We ran r2SCAN on the sodium-sulfur pair (Na_Zn–S_O) in ZnO (charge +1, C1 symmetry, local vibrational mode: the 2nd highest of 3 found about its light atoms, in a phonon gap) (remark: its lab check passed, but had no case like this) and found that its harmonic isotope shift for ³²S → ³⁴S at the S atom of the defect is -5.9 1/cm.
We ran HSE06 on Ga on Al's site near the interface of Al2O3 on GaN(0001) (4.8 Å into the amorphous Al2O3 from interface 1, the Ga face, (0001), of GaN against Al2O3, at a site bonded to 4 O) (remark: one site in one model; a metastable level; this method missed its lab check) and found that its (-1/-2) charge transition level above the VBM of GaN is 2.96 eV, its CTL (-1/-2) depth below the GaN CBM is 0.25 eV, its (-1/-2) charge transition level above the VBM of amorphous Al2O3 is 3.89 eV and its trap level (-1/-2) below EC of a-Al2O3 is 1.55 eV.
When SiH3SiH2 adsorbed on Ir(211) precovered with 1.6 hfac per nm² (1.82 nm² cell, hfac: hexafluoroacetylacetonate) is calculated with RPBE//rev-vdW-DF2 (remark: the same calculation in rev-vdW-DF2 missed its lab check on clean surfaces; a bond is so stretched that an adsorbate may be little more than its pieces), the E_f (vs. SiH4(g), H2(g)) is -1.29 eV.
We ran RPBE ΔSCF on r²SCAN+rVV10 geometries on a Si atom (in ClH2Si; bonded to 2 H and Cl, and to 4 Cu of the surface) of the adsorbed product of the step SiH2Cl2 → SiH2Cl* + Cl* on adsorbate-free Cu (100) facet (areal coverage of 0.99 per square nanometer) (remark: its lab check passed, but had no case like this; the product may have lower forms) and found that its Si 2p3/2 binding energy (referenced to the Fermi level, calibrated to one measured line) is 100.51 eV.
When the germanium-hafnium pair (Ge_Si–Hf_Si) in α-quartz SiO2 in #154 (charge -1, spin 1/2, about C1 symmetry, nucleus: O with 1 Ge at 1.79 Å and 1 Hf at 1.92 Å, 1.79 Å from the atom with the most spin) is calculated with HSE06 (remark: a lower, rearranged state exists), the PAW-sphere p spin population of the atom is 0.019 electrons.
We ran HSE06 on V_O + H near the interface of a-SiO2 on a-InGaZnO4 (at a depth of 3.1 Å in amorphous InGaZnO4 from interface 2) (remark: one site in one model; shallow levels aren't counted; the passivant doesn't stay bonded at the defect; its depth differs with its charge) and found that its stable charge state at the VBM of amorphous InGaZnO4 is 3 e and its most stable charge state when EF lies at the CBM of a-InGaZnO4 is 1 e.
We ran RPBE on Hf diffusion along the Cu(111)/N-terminated TiN(111) coincidence interface (near-coincidence 4:3 cell, rotated through 30°, TiN layer under -2.4% and -2.4% in-plane strain) (remark: the same calculation in r2SCAN missed its lab check; an idealized interface) and found that its ΔE for moving the solute from its most stable bulk Cu site to the segregation site (negative = downhill) is -2.99 eV.
We ran r²SCAN on r²SCAN+rVV10 geometries on the reaction Ge-Se + NH3 → Ge-NH2 + H-Se of one molecule with one Ge-Se bond in amorphous GeSe (at the bond with the lowest transition state found) (remark: barely checked against measurements; a learned potential made the glass; probably about 0.2 eV too low, to judge by coupled cluster on molecules) and found that its barrier height from the molecule's lowest-energy configuration adjacent to the bond is 1.40 eV.
When initially bare Si0.5Ge0.5(100)-p(2×2) with buckled dimers after adsorption of 8.2 Cl per nm² (1.23 nm^2 surface supercell) is calculated with HSE06//r²SCAN+rVV10 (remark: a rebuilt layer, which a real surface needn't reach; one random arrangement of the alloy; r2SCAN+rVV10 missed its lab check on level shifts), the vacuum level offset between the modified and unmodified surfaces (modified minus unmodified), referenced to the bulk-like region of the slab is 0.54 eV.
We ran r2SCAN on C diffusion along the coincidence interface of Cu(111) with Al-terminated α-Al2O3(0001) (near-coincidence 13:4 cell, rotated through 13.9°, Al2O3 layer under -4.2% and -4.2% in-plane strain) (remark: this method missed its lab check; an idealized interface; the cell's two interfaces act on each other across the thin layer) and found that its ΔE_sub of C relative to the most stable C state there is 0.34 eV and its energy of the C interstitial relative to the lowest-energy C configuration there is 0.00 eV.
We ran r²SCAN with a full core hole on an O atom (neighbours Ga at 1.81 Å (which has 4 O), Zn at 1.90 Å (4 O), Zn at 1.92 Å (4 O)) in a-GaZnO (Ga:Zn = 1:5) (quenched structure 6, no defects, broadening of 1 eV, energy axis shifted so the ZnO peak matches experiment) (remark: such values missed their lab check; a learned potential made the glass) and found that its O K-edge onset energy (σ = 0.25 Mb) is 532.50 eV, its center of gravity of the O K-edge absorption from 528 to 548 eV is 538.77 eV, its location of the 1st of 3 maxima in the O K-edge absorption cross-section is 535.9 eV, its E_peak (O K-edge XAS, 2nd of 3 peaks) is 537.5 eV and its O K-edge absorption peak energy (3rd of 3 peaks) is 545.3 eV.
When the aqueous cleavage of the In-O bond of In(OH)2(H2O)-OGa(OH)2(H2O) (a cluster model of an oxide of In, Ga, Zn or Sn, such as IGZO or ITO) by HF with H3O⁺ (3 additional explicit water molecules, 1 M preassociated etchant, incoming ligand binds to the metal first) is calculated with ωB97M-V/SMD//B3LYP-D4 (remark: this method missed its lab check; the metal has fewer neighbors than in many solids, so may react far more easily than its film; the metal may hold too few waters; ωB97M-V's barriers on metals are below measured ones; forms with a further bridge, which can be much lower, were left out), the contribution of the gas-phase electronic energy to Δ‡G at T = 25 °C is 40.7 kJ/mol, the implicit solvation contribution to the free energy barrier at 25 °C is 6.4 kJ/mol, the ZPE contribution to ΔG‡ at 25 °C is -2.5 kJ/mol, the thermal enthalpy contribution to ΔG‡ at 25 °C is -0.8 kJ/mol and the entropic contribution (−TΔS‡) to the Gibbs free energy of activation at 25 °C is 1.6 kJ/mol.
We ran HISS + transition-state theory with r²SCAN prefactors on an O vacancy holding one H in amorphous In-Hf oxide (In:Hf = 5:1) (mean over sites) (remark: a learned potential made the glass; not checked against measurements; in r2SCAN it would probably ionise first at some sites) and found that its log10 of the hop rate (s⁻¹) for the lowest-barrier jump of metal-bound H to form a hydroxyl, charge state +1, 100 °C is -5.2, its log10 of the hop rate (s⁻¹) for the lowest-barrier jump of metal-bound H to form a hydroxyl, charge state +1, 250 °C is -0.1 and its log10 of the hop rate (s⁻¹) for the lowest-barrier jump of metal-bound H to form a hydroxyl, charge state +1, 400 °C is 2.9.
When polar orthorhombic Hf0.5Zr0.5O2 (space group 29) with a cation-site Ti fraction of 12.5% (epitaxially strained to the (001) plane of the polar phase at 0% biaxial strain, in its own lowest-energy orientation, single Hf14Zr14Ti4O64 SQS) is calculated with r²SCAN+rVV10 (remark: not checked against measurements), the minimum pseudocubic lattice parameter is 4.996 angstrom, the pseudocubic lattice parameter bpc, with apc ≤ bpc ≤ cpc is 5.037 angstrom and the pseudocubic long-axis length is 5.236 angstrom.
When the electrode reaction [WOF3(H2O)2](aq) + e⁻ → [WF3(OH)2(H2O)]⁻(aq) is calculated with PBE0-D3(BJ)/SMD//B3LYP-D4 with no outer waters and a literature proton hydration energy (remark: the same calculation in ωB97M-V/SMD missed its lab check; the method's mean absolute error on like measurements is 0.38 V; a species may have a lower form), the E°_red (vs. SHE) is -1.07 V.
We ran HSE06 ΔSCF on r²SCAN geometries on the gallium-yttrium pair (Ga_Al–Y_Al) in alpha-Al2O3 (charge 0, atom: O with 2 Al at 1.83 to 1.85 Å, 1 Ga at 2.04 Å and 1 Y at 2.28 Å, 2.0 Å from the defect) (remark: such values missed their lab check) and found that its O 1s core-level shift relative to the perfect crystal is -0.49 eV.
When a free-standing 2.95 nm thick (001) film of NbAs in I41md (20 atomic layers, unlike faces with the top one Nb-terminated, with 8.3 H atoms/nm² adsorbed in an ordered layer on the top face, 300 K, current along the less conductive in-plane <100> axis) is calculated with PBEsol + non-self-consistent spin-orbit coupling on rescaled r²SCAN geometries (remark: not checked against measurements; functionals differ widely on its moments), the Sharvin conductance per unit width is 7.74 G₀/nm, the specific ballistic conductance Gb/A is 0.205 ×10¹⁵ S/m², the conductance per unit cross section relative to bulk in the ballistic limit is 4.43 and the σ/σ_bulk (same constant τ) is 3.38.
When RuF5(ads) → RuF4(ads) + F(ads) on Al-terminated RuAl(100), CH3-precovered at 5.6 nm⁻² (cell cross-section 1.07 nm^2) is calculated with r²SCAN+rVV10//rev-vdW-DF2 (remark: the same calculation in rev-vdW-DF2 missed its lab check on clean surfaces' barriers; the layer rearranges into a higher form than its reference, and a lower one may exist), the transition-state energy relative to the adsorbed reactant is 0.69 eV, the reverse barrier height, Eb,rev, from products at infinite separation on the surface is 2.33 eV and the transition-state destabilization relative to the clean surface, both energies referenced to the gas (positive = less stable) is 1.43 eV.
We ran HSE06 on a barium atom occupying a zinc lattice site in orthorhombic ordered Mg0.5Zn0.5O in #26 (alloy with ordered site occupancies) and found that its q_max (stable charge states) is 1 e and its lowest stable charge state is 0.00 e.
When gaseous SiH2(nPr) (name: dihydrido(propyl)silicon) is calculated with binary-encounter-Bethe (BEB) theory on Hartree-Fock orbitals with an ωB97M-V threshold (remark: this method missed its lab check), the peak electron-impact total ionization cross section (TICS) is 12.3 Å².
When the boron-zirconium pair (B_Al–Zr_Al) in AlN (charge +1, C1 symmetry, local vibrational mode: the 3rd highest of 3 found about its light atoms, mostly of atoms other than the defect's B, in a phonon gap) is calculated with r2SCAN (remark: its lab check passed, but had no case like this; the structure may be metastable in r2SCAN; the defect has a further local mode, which wasn't calculated), the harmonic wavenumber is 596 1/cm.
We ran r2SCAN on an O atom (bonded to 2 In, 1 Ga and 1 Zn; 3.59 Å from the defect) at interstitial H (charge -1; as H on metal; nearest metals Ga at 1.6 Å, Zn at 2.4 Å, Ga at 2.8 Å, Zn at 2.9 Å and Ga at 3.0 Å) in amorphous indium gallium zinc oxide with an atomic ratio of In:Ga:Zn = 1:4:1 (remark: not checked against measurements; a learned potential made the glass; usually not the lowest form at this charge; without the cell's charged background, about 0.2 eV higher per unit of positive charge; with the core hole its sign may differ) and found that its initial-state O 1s binding energy relative to the average for oxygen in the defect-free film is 0.18 eV and its O 1s BE shift (initial state only, same atom, defective minus pristine) is -0.04 eV.
We ran r2SCAN on a Ga dangling bond (backed by two As and one O) with added OH near the interface of Al2O3 on Ga-terminated GaAs(001) (0.5 Å into the GaAs from interface 2, the lower cation-terminated (001) face of GaAs against Al2O3) (remark: one site in one model; the site was built around H, so may be tight; a lower structure may be missing; not checked against measurements) and found that its dissociation energy into the defect plus a free OH radical (positive if bound), charge 0 conserved is 4.34 eV, its Eb (positive = bound) vs. free OH radical, EF = E_VBM of GaAs is 3.79 eV, its energy to remove the bound OH as a free radical, with EF at mid-gap of GaAs is 4.22 eV and its binding energy relative to the gas-phase OH radical (positive when bound), Fermi energy at the CBM of GaAs is 4.29 eV.
When interstitial H near the Al2O3/In0.5Ga0.5As(110) interface (8.0 Å into the In0.5Ga0.5As from interface 2, the lower (110) face of In0.5Ga0.5As against Al2O3, bonded to 1 As at charge +1, bonded to 1 Ga at charge -1) is calculated with HSE06 (remark: one site in one model; this method missed its lab check), the isotropic hyperfine coupling constant A_iso of the 75As nucleus with the most spin density, charge state 0 is 393.3 MHz.